tetragonal Na2Lu2SbCl5 [I4/mmm], at 1 GPa; r²SCAN+D3(BJ); cell length a 5.669 angstrom; lattice constant c 16.72 angstrom; density 4.296 g/cm³; average nearest-neighbor distance ⟨d_NN⟩ 2.683 angstrom; Lu-site bond length averaged over the 6 nearest neighbours 2.743 angstrom
hexagonal MgCdCu3Al [P63mc]; WC; ΔE_f -0.22 eV/atom
orthorhombic ZnTe [Pnma]; PBE0; calculated VBM–CBM gap 2.87 eV [measured: ZnTe (sphalerite, F-43m): band gap 2.25 eV (at Γ)]
rhombohedral Ca2PtNi3 [R-3m]; SG4; cell volume per atom 15.7 Å^3/atom